Calculated properties

[r2SCAN+rVV10] unsupported 6-cation-layer (111) slab cleaved from ferroelectric o-ZrO2 (Pca21), polar c axis, 1 OH⁻ and 1 H⁺ on the positive and negative faces respectively, doping 1 Sr_Zr and 1 O vacancy per 46 Å², dopants at the positive-face surface cation layer (remark: not checked against measurements; includes a lasting rearrangement of the host): mean effective coordination number of Sr = 6.6, mean bond length of Sr = 2.512 Å, mean Bader charge of Sr = 1.63 e, shortest distance from Sr to O vacancy = 3.44 Å, mean change in the bond vectors far from the dopants = 0.01 Å